Computed values

At the RPBE//rev-vdW-DF2 level, CpH adsorbed on Si-terminated Mo3Si(110) (remark: the same calculation in rev-vdW-DF2 missed its lab check) shows an adsorption energy E_ads (negative = bound) of -0.08 eV and an E_form using CH4 gas and H2 gas as references of 6.42 eV.
At the optB88-vdW//rev-vdW-DF2 level, RhF6 adsorbate on Si-terminated RhSi(011) with the MnP structure (lattice axes b < a < c) (remark: the same calculation in rev-vdW-DF2 missed its lab check) shows an adsorption energy E_ads (negative = bound) of -6.59 eV and a formation energy referenced to solid Rh and gas-phase HF and H2 of 0.35 eV.
According to rev-vdW-DF2, CH3CH2CH3 adsorbed on Si-terminated C49-TiSi2(021) (axes a < c < b) (remark: this method missed its lab check) has an adsorption energy E_ads (negative = bound) of -0.28 eV and an E_form using CH4 gas and H2 gas as references of 1.05 eV.
According to RPBE-D3//r2SCAN+rVV10, tricarbonyl(2,3-dimethylbutadiene)ruthenium adsorbed on amorphous SiO2 with 2.1 OSiMe3 and 2.1 OH per nm² (coverage 0.69 × 10¹⁴ cm⁻², molecular state) (remark: not checked against measurements; one small patch, and a learned potential made the glass; the surface is metastable, as it has a lower form) has an adsorption energy (negative if bound) of -0.70 eV.
At the r2SCAN+rVV10 level, atomic Cl adsorbed on Si(111), with one Cl on each top Si atom (areal density of adsorbates: 0.87 nm⁻²) (remark: not checked against measurements; a bond of the surface opens) shows an adsorption energy (negative if bound) of -0.43 eV and an adsorption energy relative to ½ Cl2 of 0.88 eV.
At the rev-vdW-DF2 level, NHNH adsorbed on Ir(111) already carrying 13.6 F adatoms per square nanometre (cell cross-section 1.03 nm^2) (remark: this method missed its lab check on clean surfaces) shows an adsorption energy E_ads (negative = bound) of -3.45 eV and a coverage-induced change in adsorption energy from the clean surface (positive if weaker) of -1.29 eV.
According to optB88-vdW//rev-vdW-DF2, CH2CCH2(ads) on Co(0001) (remark: the same calculation in rev-vdW-DF2 missed its lab check; the program warned about an electronic state) has an adsorption energy E_ads (negative = bound) of -1.66 eV and an E_form using CH4 gas and H2 gas as references of 2.98 eV.
At the CCSD(T)-corrected RPA+rSE//r2SCAN+rVV10 level, AlCl3 adsorbed on amorphous Si3N4 with 4.3 F and 4.3 NH per nm² (coverage 0.86 per nm², intact) (remark: not checked against measurements; one small patch, and a learned potential made the glass; counts from the monomer, though the vapour can be largely dimers; the surface is metastable, as it has a lower form) shows an adsorption energy (negative if bound) of -1.67 eV.